{"formula": "tetragonal BaLaFe2O6", "sg": "P4/mmm", "xc": "r2SCAN+U", "remark": "the magnetic order is undecided", "net spin moment [μ_B/atom]": 0.9}
{"formula": "Rb2HfSe3", "sg": "Cmcm", "case": "no spin", "xc": "DFT-PBE", "volume per atom [A^3/atom]": 36}
{"formula": "rhombohedral GaSiTe", "sg": "R-3m", "xc": "r2SCAN+D4", "mass density [g cm⁻³]": 4.67, "energy above the lowest-energy combination of other phases [meV/atom]": 26}
{"formula": "trigonal Sr3(CN2)2Te", "sg": "P-3m1", "xc": "DFT-r2SCAN", "mass density [g cm⁻³]": 3.68, "energy above the lowest-energy combination of other phases [meV/atom]": 69, "cohesive energy [eV atom⁻¹]": 5.33}
{"formula": "rhombohedral Ca2Ni5B2", "sg": "R-3m", "xc": "DFT-r2SCAN", "net spin moment [μ_B/atom]": 0.0}
{"formula": "monoclinic KTlCr2Se4", "sg": "P2/m", "xc": "DFT-r2SCAN", "formation energy per atom [eV atom⁻¹]": -0.9}
{"formula": "monoclinic Rb2UO2Cl4", "sg": "C2/m", "xc": "DFT-PBE", "volume per atom [A^3/atom]": 30}
{"formula": "monoclinic Ca2MnTcO6", "sg": "C2/m", "xc": "DFT-r2SCAN", "maximum on-site magnetic moment [μ_B]": 2.41, "magnetization [T]": 0.00, "magnetic energy difference ΔE = E_other − EFM (lowest-energy other order) [meV per magnetic atom]": -96}